r2SCAN+rVV10 predicts that amorphous La0.6Zr0.4O1.576N0.083 (remark: a learned potential made the glass) has a mean Born charge (La) of 4.15 e, a mean Born charge (N) of -3.12 e, a mean Born charge (O) of -2.65 e and a mean Born charge (Zr) of 4.85 e.